First-principles data

CsKNaH3 in P21/m; HSE06; calculated lowest direct bandgap 4.01 eV; calculated SOC-corrected band gap 3.81 eV
CuCrTaS4 in Imma; r2SCAN; absolute value of the spin moment μS at the Cr site (SOC included) 2.69 μ_B
Sr6Bi2NS in Fm-3m, #225; r²SCAN+rVV10; intraband plasma frequency 2.75 eV; vF,rms 5.50 ×10⁵ m/s; resistivity–mean free path product (ρλ) 37.0 ×10⁻¹⁶ Ω m²
LaNb4O6 in P4/mmm; r2SCAN; g(EF) 0.38 per eV per atom
LiSrAuS2 in P2/c, #13; r2SCAN; absolute value of eQV_zz/h at the strontium nucleus 20.5 MHz; highest NQR transition frequency for Sr 3.37 MHz; sulfur electric field gradient (Vzz) 9.68 ×10²¹ V/m²; EFG asymmetry parameter η at the S site 0.09; absolute value of eQV_zz/h at the sulfur nucleus 16.2 MHz; highest NQR transition frequency for S 8.14 MHz
Pb2OsO5 in Immm, 189Os Mössbauer spectrum; r2SCAN; Os Mössbauer isomer shift with respect to the ¹⁸⁹Ir source -0.42 mm/s
Sr2Ag3GaGe4 in P-4m2; r2SCAN; absorption cross section per unit volume of a small sphere in water from 400 to 700 nm 17 μm²/μm³; absorption cross section per unit volume of a small sphere in water from 700 to 1350 nm 6.8 μm²/μm³
YAm2O6 in Immm; r2SCAN; Y 4d contribution to N(EF) in states per eV per Y atom 0.029; Am 6d contribution to N(EF) in states per eV per Am atom 0.022; Am 5f contribution to N(EF) in states per eV per Am atom 1.29; O 2p contribution to N(EF) in states per eV per O atom 0.20
Ca5MnP4 in Cm, #8; HSE06; calculated lowest direct bandgap 2.01 eV
K2CaGeCl6 in R3, #146; r²SCAN+rVV10 shifted to the HSE06 gap; photon energy at which the direct absorption coefficient reaches 1 μm⁻¹ 4.86 eV; calculated offset of the absorption onset above the band gap 0.03 eV; photon energy at which the direct absorption coefficient reaches 10 μm⁻¹ 4.95 eV; α_direct at λ = 589 nm 0.00 per μm; ideal PCE at 0.5 μm absorber thickness (direct transitions only) 0.0 %
Rb4K2In2O5 in C2/m; r²SCAN shifted to the HSE06 gap; calculated offset of the absorption onset above the band gap 0.04 eV; photon energy at which the direct absorption coefficient reaches 10 μm⁻¹ 2.69 eV; α_direct at λ = 589 nm 0.00 per μm; ideal PCE at 0.5 μm absorber thickness (direct transitions only) 10.3 %
La3Sn in I4/mmm, #139; r2SCAN; shortest La–La bond length 3.51 Å; NN La–Sn separation 3.51 Å
La3RuGa3Ge2 in P-62m, #189; r2SCAN; absolute value of eQV_zz/h at the ruthenium nucleus 32.5 MHz; highest NQR transition frequency for Ru 9.76 MHz; gallium electric field gradient (Vzz) -10.7 ×10²¹ V/m²; EFG asymmetry parameter η at the Ga site 0.15; absolute value of eQV_zz/h at the gallium nucleus 44.4 MHz; highest NQR transition frequency for Ga 22.3 MHz
Sr2Pd2In3 in C2/m, #12; r2SCAN; bulk resistivity times mean free path along the axis where the product is largest 31.8 ×10⁻¹⁶ Ω m²
Na3PaGe2S6 in C2/m, #12; r2SCAN; hole effective mass along the a axis 0.59 m0; effective hole mass parallel to b 0.68 m0; effective hole mass along the ab-plane normal 11 m0
KLiPuCl5 in C2/c, #15; r²SCAN+rVV10 shifted to the HSE06 gap; photon energy at which the direct absorption coefficient reaches 1 μm⁻¹ 3.84 eV; calculated offset of the absorption onset above the band gap 0.32 eV; photon energy at which the direct absorption coefficient reaches 10 μm⁻¹ 6.22 eV; α_direct at λ = 589 nm 0.00 per μm; ideal PCE at 0.5 μm absorber thickness (direct transitions only) 0.5 %